Crystal, Symmetry, System, Method, non-dissociative H2 adsorption energy for structures optimised and evaluated with a machine-learning interatomic potential [eV]
hcp Ru, P63/mmc, (0001) surface, PET-MAD, -0.24